Mg2Ag (No. 189); PBE; net magnetization: 0.0 μ_B/atom
BaThAt6 (R3); r2SCAN; net magnetization: 0.0 μ_B/atom
Li3(CO3)F (No. 186); r2SCAN; net magnetization: 0.0 μ_B/atom
YBiSe3 (No. 62); LDA; net magnetization: 0.0 μ_B/atom
C14 SrMg2 (No. 194); r2SCAN; net magnetization: 0.0 μ_B/atom
Mg2FeH6 (No. 225); PBE; net magnetization: 0.0 μ_B/atom
MoCrNi2P4 (No. 187); r2SCAN; net magnetization: 0.0 μ_B/atom
PtAl2Cl2 (No. 164); r2SCAN+rVV10; net magnetization: 0.0 μ_B/atom
Ba6Co5NbO17 (No. 160); r2SCAN+U (remark: the magnetic order is undecided); net magnetization: 0.3 μ_B/atom
Fe3VO6 (No. 8); r2SCAN+U+rVV10 (remark: the magnetic order is undecided); net magnetization: 0.3 μ_B/atom
PbBi2CuO5 (No. 2); r2SCAN; net magnetization: 0.0 μ_B/atom
SbF3 (No. 148); r2SCAN+rVV10; net magnetization: 0.0 μ_B/atom
KPb2 (No. 140); PBE; net magnetization: 0.0 μ_B/atom
Rb2AuICl3 (No. 65); r2SCAN+rVV10; net magnetization: 0.0 μ_B/atom
Zr3PbH (No. 221); r2SCAN; net magnetization: 0.2 μ_B/atom
Zn2In2S5 (No. 186); r2SCAN+rVV10; net magnetization: 0.0 μ_B/atom
TlAuTe (P4/nmm); r2SCAN; net magnetization: 0.0 μ_B/atom
FePSe (No. 14); r2SCAN+rVV10; net magnetization: 0.0 μ_B/atom
TiVMn2Ga (No. 107); r2SCAN (remark: the magnetic order is undecided); net magnetization: 0.6 μ_B/atom
Li5Te2Cl (P3m1); HSEsol; net magnetization: 0.0 μ_B/atom
Fe5Nb2O12 (P1); r2SCAN+U (remark: the magnetic order is undecided); net magnetization: 0.0 μ_B/atom
ZnMn2O4 (No. 88); r2SCAN; net magnetization: 0.0 μ_B/atom
Pt4B3 (No. 8); PBE; net magnetization: 0.0 μ_B/atom
GdCrS3 (No. 62); PBE; net magnetization: 0.8 μ_B/atom
Cs4BaS3 (Cmcm); PBE; net magnetization: 0.0 μ_B/atom
Sr2FeCrO5 (No. 46); r2SCAN+U; net magnetization: 0.0 μ_B/atom
Pb2NiWO6 (No. 146); r2SCAN+U; net magnetization: 0.0 μ_B/atom
Lu2Ag2In (No. 127); r2SCAN; net magnetization: 0.0 μ_B/atom
CdAlBTe4 (No. 82); HSEsol; net magnetization: 0.0 μ_B/atom
PtI2 (Im-3m); r2SCAN+rVV10; net magnetization: 0.0 μ_B/atom
Cs3Ta2Te6 (No. 8); r2SCAN; net magnetization: 0.0 μ_B/atom
Co6Ga2Se7S2 (No. 22); r2SCAN; net magnetization: 0.0 μ_B/atom